We ran DD-r²SCANH with spin-orbit coupling on PbSi2O6 [#136] and found that its excess of the least direct gap over the band gap by DD-r2SCANH is 0.00 eV.